Ag [Fm-3m], Au on Ag's site at the coherent twin boundary on (111)
functional: r2SCAN (VASP)
remark: this method missed its lab check; no larger than its uncertainty
change in the fault energy per 1% of sites (estimated for a dilute random solution): 0.0 mJ/m²